| formula | space group | method | ΔH_f [eV atom⁻¹] |
|---|---|---|---|
| Zr3Ti2NbN6 | P3m1, trigonal | hybrid DFT (HSE06) | -1.7 |